First-principles data

A two-dimensional crystal of Te<sub>2</sub>Se was studied in PET-OMat-S+D3(BJ) (machine-learned potential), where its heat of formation equals 0.15 eV per atom.

orthorhombic LaAsTe [Pnma] was studied in PET-MAD-S 1.6 (machine-learned potential), where its heat of formation equals -1.50 eV per atom.

Within r2SCAN, TaTiW2 [Pmmm] (3 + 3 superlattice) is found to have a mass density of 15.09 g cm⁻³, a mean nearest-neighbour distance of 2.750 angstrom, a cell parameter a of 3.213 angstrom, a b-axis length of 4.523 angstrom, a c lattice constant of 13.55 angstrom and an average distance between Ti and its 8 nearest neighbours of 2.760 angstrom.

BaLiCuO2 [Imma] (1 + 1 superlattice) was studied in HSE06, where its average distance between Li and its 2 nearest neighbours equals 1.826 angstrom.

Zr4TaWAu2 [Pmma] (2 + 2 superlattice) was studied in PBEsol, where its volume equals 19.1 Å3/atom.

Within r²SCAN-L, tetragonal TiFe<sub>2</sub>Al [P4/mmm] (remark: doubtful: it includes the strain energy of another functional's geometry) is found to have a heat of formation of -0.36 eV per atom.

orthorhombic SrLaCo [Cmcm] was studied in HSE06, where its volume equals 33.2 Å3/atom.

Within MACE-MPA-0 (machine-learned potential), trigonal Ag<sub>2</sub>AlGaO<sub>4</sub> [P-3m1] (3 + 3 superlattice) is found to have a heat of formation of -1.73 eV per atom.